According to PBEsol, AlTi4N3 in P63/mmc (r2SCAN structure) has a ⟨vF⟩ of 3.02 ×10⁵ m/s. According to HSE06, Sn₂Sc in No. 141 (r2SCAN-relaxed structure) has a ⟨vF⟩ of 7.31 ×10⁵ m/s. According to HSE06, GaMgY in No. 189 (r2SCAN-relaxed structure) has a ⟨vF⟩ of 5.38 ×10⁵ m/s. According to r²SCAN+SOC, PtCaAs in No. 109 (r2SCAN-relaxed structure) has a ⟨vF⟩ of 4.74 ×10⁵ m/s. According to HSE06, Td-niobium iridium tetratelluride in No. 31 (r2SCAN-optimized geometry with lattice parameters a < b < c) (remark: without dispersion, so weakly bound layers or chains may lie too far apart; its Fermi surface is small, so slight doping could change this greatly; this method found a gap on its coarse mesh, which may be false) has a ⟨vF⟩ of 2.64 ×10⁵ m/s. According to r2SCAN, Cu₄Na₃S₄ in No. 55 (at the r2SCAN equilibrium geometry, lattice constants ordered c < a < b) has a ⟨vF⟩ of 3.52 ×10⁵ m/s. According to PBEsol, B20 rhodium germanide in No. 198 (r2SCAN-relaxed structure) has a ⟨vF⟩ of 3.44 ×10⁵ m/s. According to r2SCAN, Chevrel-type Mo₆CdS₈ (r2SCAN-relaxed structure) has a ⟨vF⟩ of 1.87 ×10⁵ m/s. At the LAK level, hexagonal close-packed titanium (r2SCAN-relaxed structure) (remark: the lattice has imaginary phonons at 295 K in one or more functionals) shows a ⟨vF⟩ of 3.86 ×10⁵ m/s. According to LAK, CoTe2 in P-3m1 (r2SCAN structure) (remark: without dispersion, so weakly bound layers or chains may lie too far apart) has a ⟨vF⟩ of 6.72 ×10⁵ m/s. At the r²SCAN+SOC level, Ca2MgPt2 in Immm (r2SCAN structure, axes a < b < c) shows a ⟨vF⟩ of 6.81 ×10⁵ m/s. At the r2SCAN level, IrTaSi in No. 62 (r2SCAN-relaxed structure, b < a < c) shows a ⟨vF⟩ of 3.65 ×10⁵ m/s. According to r²SCAN+SOC, Ni₉LaSi₂ in No. 141 (r2SCAN-relaxed structure) has a ⟨vF⟩ of 2.88 ×10⁵ m/s. At the r²SCAN+SOC level, TaSiAs in No. 129 (r2SCAN-relaxed structure) shows a ⟨vF⟩ of 3.99 ×10⁵ m/s. At the r²SCAN+SOC level, SnNi₂Y₂ in No. 71 (r2SCAN-optimized geometry with lattice parameters a < b < c) shows a ⟨vF⟩ of 4.16 ×10⁵ m/s. According to HSE06, Co₆LiGe₆ in No. 191 (r2SCAN-relaxed structure) has a ⟨vF⟩ of 7.13 ×10⁵ m/s. According to r2SCAN, PdLi₂H₂ in No. 139 (r2SCAN-relaxed structure) has a ⟨vF⟩ of 7.99 ×10⁵ m/s. At the HSE06 level, Be₁₂Ta in No. 139 (r2SCAN-relaxed structure) shows a ⟨vF⟩ of 8.40 ×10⁵ m/s. According to PBEsol, KAg2 in P63/mmc (r2SCAN structure) has a ⟨vF⟩ of 8.62 ×10⁵ m/s. At the HSE06 level, CrSi2-type niobium digermanide (r2SCAN-relaxed structure) shows a ⟨vF⟩ of 4.77 ×10⁵ m/s. At the LAK level, SnPtLa in No. 189 (r2SCAN-relaxed structure) shows a ⟨vF⟩ of 4.11 ×10⁵ m/s. According to LAK, Mg3Pd in P63cm (r2SCAN structure) has a ⟨vF⟩ of 7.61 ×10⁵ m/s. At the HSE06 level, Y4PdGa12 in Im-3m (r2SCAN structure) shows a ⟨vF⟩ of 7.62 ×10⁵ m/s. At the LAK level, Ni₂Ge (dinickel germanide) in No. 194 (r2SCAN-relaxed structure) (remark: the lattice has imaginary phonons at 295 K in one or more functionals) shows a ⟨vF⟩ of 5.01 ×10⁵ m/s.